Simulation summary

formula; symmetry; functional; cell volume per atom [Å³ per atom]
W₄S₃Te₅; Pm; vdW-DF-cx; 23.8
Hf2Ti4C3N3; Cm; MACE-MPA-0 (machine-learned potential); 10.6